Simulation summary

Compound; Symmetry; Method; Remark; Result; measured
tetragonal Mn₈FeCoZn₂; I4/mmm; PET-OMat-S (machine-learned potential); not the ground state; "C44 99.37 GPa; Voigt-Reuss-Hill Poisson ratio ν_VRH 0.251; vL (polycrystal) 4.969 km/s; transverse wave speed cT in a polycrystalline solid 2.864 km/s; elastic Debye temperature θD 412.9 K"; -
hexagonal Hf₃Zr₃CoSb₂; P6̄2m; PET-OMat-S (machine-learned potential); -; "C44 72.70 GPa; Voigt-Reuss-Hill Poisson ratio ν_VRH 0.281; vL (polycrystal) 4.459 km/s; transverse wave speed cT in a polycrystalline solid 2.459 km/s; elastic Debye temperature θD 295.5 K"; -
tetragonal TaTiCo₄Mo₂; P4̄m2; PET-OMat-S (machine-learned potential); -; "C44 81.73 GPa; Voigt-Reuss-Hill Poisson ratio ν_VRH 0.360; vL (polycrystal) 5.101 km/s; transverse wave speed cT in a polycrystalline solid 2.388 km/s; elastic Debye temperature θD 338.1 K"; -
hexagonal Pd₅Mg; P6̄2m; MACE-MPA-0 (machine-learned potential); -; "C44 34.11 GPa; Voigt-Reuss-Hill Poisson ratio ν_VRH 0.352; vL (polycrystal) 4.278 km/s; transverse wave speed cT in a polycrystalline solid 2.045 km/s; elastic Debye temperature θD 272.6 K"; -
tetragonal WRu₄; I4/m; MACE-MPA-0 (machine-learned potential); -; "C44 204.6 GPa; Voigt-Reuss-Hill Poisson ratio ν_VRH 0.291; vL (polycrystal) 6.330 km/s; transverse wave speed cT in a polycrystalline solid 3.435 km/s; elastic Debye temperature θD 468.4 K"; -
rhombohedral Ti₆Mo₇; R3̄m; MACE-MPA-0 (machine-learned potential); -; "C44 27.58 GPa; Voigt-Reuss-Hill Poisson ratio ν_VRH 0.387; vL (polycrystal) 5.424 km/s; transverse wave speed cT in a polycrystalline solid 2.326 km/s; elastic Debye temperature θD 305.3 K"; -
InSeBr; P63mc; rev-vdW-DF2; doubtful: the cell is unstable against strain in DFT; "C44 6.08 GPa; Voigt-Reuss-Hill Poisson ratio ν_VRH 0.339"; -
hexagonal ZrAuGa; P6₃/mmc; PET-OMat-S (machine-learned potential); -; "C44 47.20 GPa; Voigt-Reuss-Hill Poisson ratio ν_VRH 0.320; vL (polycrystal) 4.069 km/s; transverse wave speed cT in a polycrystalline solid 2.094 km/s; elastic Debye temperature θD 264.8 K"; -
tetragonal TiAu₂Zn; P4/mmm; SevenNet-l3i5 (machine-learned potential); -; "C44 4.51 GPa; Voigt-Reuss-Hill Poisson ratio ν_VRH 0.468"; -
trigonal Mg₂Ga₂O₂Se₃; P3̄m1; SevenNet-l3i5+D3(BJ) (machine-learned potential); -; "C44 6.62 GPa; Voigt-Reuss-Hill Poisson ratio ν_VRH 0.324"; -
tetragonal Mg₂CuGaSe₄; I4̄; MACE-MPA-0+D3(BJ) (machine-learned potential); -; "C44 29.41 GPa; Voigt-Reuss-Hill Poisson ratio ν_VRH 0.346; vL (polycrystal) 4.383 km/s; transverse wave speed cT in a polycrystalline solid 2.127 km/s; elastic Debye temperature θD 247.5 K"; -
tetragonal Li₄Cu₅; I4/mmm; MACE-MPA-0 (machine-learned potential); -; "C44 40.19 GPa; Voigt-Reuss-Hill Poisson ratio ν_VRH 0.309; vL (polycrystal) 4.371 km/s; transverse wave speed cT in a polycrystalline solid 2.297 km/s; elastic Debye temperature θD 326.2 K"; -
cubic MnNi₂Li; Fm3̄m; r²SCAN; -; "C44 85.88 GPa; max. atomic spin moment ms 3.426 Bohr magnetons; Voigt-Reuss-Hill Poisson ratio ν_VRH 0.289; vL (polycrystal) 5.426 km/s; transverse wave speed cT in a polycrystalline solid 2.954 km/s; elastic Debye temperature θD 434.9 K"; -
fcc Ir; Fm3̄m; vdW-DF-cx; -; "C44 280.4 GPa; Voigt-Reuss-Hill Poisson ratio ν_VRH 0.242; vL (polycrystal) 5.583 km/s; transverse wave speed cT in a polycrystalline solid 3.257 km/s; elastic Debye temperature θD 444.0 K"; C44 = 256 GPa (single crystal, 300 K), Poisson's ratio = 0.26 (fcc, 298 K, annealed), longitudinal speed of sound = 5380 m/s, or 5.38 km/s (fcc, 293 K), transverse speed of sound = 3050 m/s, or 3.05 km/s (fcc), Debye temperature = 425 K (A1)
ZrPt2Ni; I4/mmm; PET-OMat-S (machine-learned potential); -; "C44 97.15 GPa; Voigt-Reuss-Hill Poisson ratio ν_VRH 0.330; vL (polycrystal) 4.683 km/s; transverse wave speed cT in a polycrystalline solid 2.362 km/s; elastic Debye temperature θD 315.3 K"; -
tetragonal RhPdNi₂Ga₂; P4mm; PET-OMat-S (machine-learned potential); -; "C44 20.02 GPa; Voigt-Reuss-Hill Poisson ratio ν_VRH 0.412"; -